Calculated properties

We ran ωB97X-D3(BJ) on gaseous Se(NEt2)(OH) (name: (diethylamido)(hydroxo)selenium) and found that its Se–N distance is 1.787 Å, its Se–O distance is 1.820 Å and its N–Se–O angle is 104 degrees.
When Mo((CH₃)₃CN)2(N(CH₃)₂)2* dissociating to Mo(CH₃C(CH₂)(CH₃)N)((CH₃)₃CN)(N(CH₃)₂)2* + H* on Mo(110) with θ(Al) = 14.3 nm⁻² (1.75 nm² cell) is calculated with rev-vdW-DF2, the length of the breaking C-H bond in the transition state is 1.49 Å, the ν‡ (magnitude of the imaginary frequency, fixed slab) is 1266 cm^-1, the net charge on the adsorbate at the saddle point (Bader partitioning) is -3.05 e and the zero-point energy contribution to the forward activation barrier is -0.20 eV.
We ran r²SCAN ΔSCF on an O atom (bonded to 1 Al at 1.81 Å and 2 Hf at 1.96 to 2.12 Å; bonded to the added Al; 2.0 Å into the monoclinic HfO2(001) from the electrode's outer plane) at Al on Ta's site (0.3 Å outside the electrode's outer plane) in a stack of monoclinic HfO2(001) between TaN(001) electrodes (remark: atoms' shifts narrowly missed their lab check; one small model of the interface; the stack has a lower, rebuilt form; includes a wider rearrangement of the stack; the shift's zero is unsure by a few tenths of an eV) and found that its O 1s core-level shift relative to the mean binding energy 3 to 5.5 Å from the metal in defect-free monoclinic HfO₂(001) is 0.45 eV.
When a (110)-oriented SrTiO₃/SrZrO₃ perovskite superlattice (2 and 2 cation planes in turn, stress-free, space group Pc) is calculated with HSE06 on r²SCAN+rVV10 geometries (remark: not checked against measurements), the calculated energy band gap is 4.24 eV.